compound, system, functional, remark, result
reactant complex of the gas-phase protolysis MoO2Br2 + HN(CH3)2 → MoO2(N(CH3)2)Br + HBr, multiplicity = 1, ωB97X-D3(BJ), -, Mo-Br distance (bond that the reaction breaks) 2.50 Å; Mo-Br Mayer bond order (bond that the reaction breaks) 0.90; H-N distance (bond that the reaction breaks) 1.02 Å; H-N Mayer bond order (bond that the reaction breaks) 0.94; Mo-N distance (bond that the reaction forms) 2.29 Å; Mo-N Mayer bond order (bond that the reaction forms) 0.45
gaseous MoOBr3, -, PBE0-D3(BJ), -, Mo-Br distance (centre to ligand) 2.392 Å; Mo-O distance (centre to ligand) 1.641 Å; intrinsic atomic orbital charge on the central Mo 1.23 e; Bader charge on the central Mo 1.99 e
MoO2Br2 + cyclo-(NHSiH2NHSiH2) → MoO2(NHSiH2NHSiH2Br)Br transition state (gas phase), singlet path; second reactant: a molecular model of a silazane ring of two Si; surface modeled: silicon nitride, ωB97X-D3(BJ), -, Mo-Br distance (breaking bond) 2.63 Å; Mo-Br Mayer bond order (breaking bond) 0.65; Si-N distance (breaking bond) 1.99 Å; Si-N Mayer bond order (breaking bond) 0.64; Mo-N distance (forming bond) 2.13 Å; Mo-N Mayer bond order (forming bond) 0.57
reactant complex of the gas-phase reaction MoO2Br2 + Si(OCH3)(OSiH3)3 → MoO2(OSi(OSiH3)3)Br + CH3Br, singlet; second reactant: a molecular model of a methoxy group; surface modeled: silica, ωB97X-D3(BJ), -, Mo-Br distance (bond that the reaction breaks) 2.42 Å; Mo-Br Mayer bond order (bond that the reaction breaks) 1.03; C-O distance (bond that the reaction breaks) 1.44 Å; C-O Mayer bond order (bond that the reaction breaks) 0.84; Mo-O distance (bond that the reaction forms) 2.42 Å; Mo-O Mayer bond order (bond that the reaction forms) 0.17
reactant adduct in the vapor-phase protolysis step MoO2Br2 + H2O2 → MoO2(OOH)Br + HBr, multiplicity = 1, ωB97X-D3(BJ), -, Mo-Br distance (bond that the reaction breaks) 2.42 Å; Mo-Br Mayer bond order (bond that the reaction breaks) 0.98; H-O distance (bond that the reaction breaks) 0.97 Å; H-O Mayer bond order (bond that the reaction breaks) 0.95; Mo-O distance (bond that the reaction forms) 2.55 Å; Mo-O Mayer bond order (bond that the reaction forms) 0.24
transition state (TS) of MoO2Br2(g) + Si(CH3)(OSiH3)3(g) → MoO2(CH3)Br(g) + SiBr(OSiH3)3(g), singlet path; second reactant: a molecular model of a methyl; surface modeled: a low-k organosilicate, ωB97X-V, "another of the model's groups binds in the highest saddle, which may lie too low", Mo-Br distance (breaking bond) 2.86 Å; Mo-Br Mayer bond order (breaking bond) 0.45; Si-C distance (breaking bond) 2.10 Å; Si-C Mayer bond order (breaking bond) 0.67; Mo-C distance (forming bond) 2.35 Å; Mo-C Mayer bond order (forming bond) 0.57
gas-phase silyl-transfer TS leading from the reactants MoO2Br2 and SiH4 to the products MoO2(SiH3)Br and HBr, singlet pathway, ωB97X-D3(BJ), -, Mo-Br distance (breaking bond) 2.78 Å; Mo-Br Mayer bond order (breaking bond) 0.50; H-Si distance (breaking bond) 2.01 Å; H-Si Mayer bond order (breaking bond) 0.15; Mo-Si distance (forming bond) 2.65 Å; Mo-Si Mayer bond order (forming bond) 0.75
gaseous MoBr2(CO)4, name: dibromotetracarbonylmolybdenum, ωB97X-D3(BJ), -, Mo-Br distance (center to ligand) 2.495 Å; Mo-C distance (center to ligand) 2.109 Å; Br-Mo-Br angle 180 degrees; Br-Mo-C angle 90 degrees; smallest C-Mo-C angle 90 degrees; largest C-Mo-C angle 180 degrees
gas-phase reaction MoO2Br2 + SiF(OSiH3)3 → MoO2BrF + SiBr(OSiH3)3, second reactant: a molecular model of a fluoride; surface modeled: silica, ωB97X-D3(BJ), -, Mo-Br distance (reacting bond in the first reactant) 2.38 Å; Mo-Br Mayer bond order (reacting bond in the first reactant) 1.03; Hirshfeld charge on the Mo in the first reactant 0.83 e; Si-F distance (reacting bond in the second reactant) 1.58 Å; Si-F Mayer bond order (reacting bond in the second reactant) 1.22; Hirshfeld charge on the Si at the reaction site in the second reactant 0.63 e
reactant-complex minimum on the gas-phase potential energy surface for MoO2Br2 + HOSiH2OSiH2OH → MoO2(OSiH2OSiH2OH)Br + HBr, singlet; path: proton relay through the neighboring OH; second reactant: a molecular model of a pair of neighbouring silanols; surface modeled: silica, ωB97X-D3(BJ), -, Mo-Br distance (bond that the reaction breaks) 2.52 Å; Mo-Br Mayer bond order (bond that the reaction breaks) 0.86; H-O distance (bond that the reaction breaks) 0.97 Å; H-O Mayer bond order (bond that the reaction breaks) 0.90; Mo-O distance (bond that the reaction forms) 2.40 Å; Mo-O Mayer bond order (bond that the reaction forms) 0.22
prereactive complex in the gas-phase abstraction reaction of H atoms with MoBr4 forming MoBr3 and HBr, 2S + 1 = 4, ωB97X-D3(BJ), -, Mo-Br distance (bond that the reaction breaks) 2.42 Å; Mo-Br Mayer bond order (bond that the reaction breaks) 0.92; H-Br distance (bond that the reaction forms) 1.96 Å; H-Br Mayer bond order (bond that the reaction forms) 0.28
reactant complex of the gas-phase reaction MoO2Br2 + Si(OH)(CH3)(OSiH3)2 → MoO2(OSi(CH3)(OSiH3)2)Br + HBr, singlet; second reactant: a molecular model of a silanol beside a methyl; surface modeled: a low-k organosilicate, ωB97X-D3(BJ), -, Mo-Br distance (bond that the reaction breaks) 2.44 Å; Mo-Br Mayer bond order (bond that the reaction breaks) 0.95; H-O distance (bond that the reaction breaks) 0.97 Å; H-O Mayer bond order (bond that the reaction breaks) 0.90; Mo-O distance (bond that the reaction forms) 2.41 Å; Mo-O Mayer bond order (bond that the reaction forms) 0.22
the reactant complex of the gas-phase ligand exchange MoO2Br2 + SiH3N(CH3)2 → MoO2(N(CH3)2)Br + SiH3Br, singlet, ωB97X-D3(BJ), -, Mo-Br distance (bond that the reaction breaks) 2.49 Å; Mo-Br Mayer bond order (bond that the reaction breaks) 0.89; Si-N distance (bond that the reaction breaks) 1.81 Å; Si-N Mayer bond order (bond that the reaction breaks) 0.80; Mo-N distance (bond that the reaction forms) 2.31 Å; Mo-N Mayer bond order (bond that the reaction forms) 0.43
gas-phase reaction MoO2Br2 + Si(O)(OSiH3)2 → MoO2(OSiBr(OSiH3)2)Br, "second reactant: a molecular model of a silanone, which is an Si=O; surface modeled: silica", ωB97X-D3(BJ), -, Mo-Br distance (reacting bond in the first reactant) 2.38 Å; Mo-Br Mayer bond order (reacting bond in the first reactant) 1.03; Hirshfeld charge on the Mo in the first reactant 0.83 e
product complex of the vapor-phase ligand redistribution MoBr4 + AlH(CH3)2 → MoHBr3 + Al(CH3)2Br, triplet spin state, ωB97X-D3(BJ), -, Mo-Br distance (bond that the reaction breaks) 2.63 Å; Mo-Br Mayer bond order (bond that the reaction breaks) 0.60; Al-H distance (bond that the reaction breaks) 4.19 Å; Al-H Mayer bond order (bond that the reaction breaks) 0.00; Mo-H distance (bond that the reaction forms) 1.65 Å; Mo-H Mayer bond order (bond that the reaction forms) 0.97
transition state of the gas-phase reaction MoO2Br2 + Si(OCH3)(OSiH3)3 → MoO2(OSi(OSiH3)3)Br + CH3Br, singlet path; second reactant: a molecular model of a methoxy group; surface modeled: silica, ωB97X-D3(BJ), -, Mo-Br distance (breaking bond) 2.61 Å; Mo-Br Mayer bond order (breaking bond) 0.71; C-O distance (breaking bond) 2.14 Å; C-O Mayer bond order (breaking bond) 0.24; Mo-O distance (forming bond) 2.01 Å; Mo-O Mayer bond order (forming bond) 0.52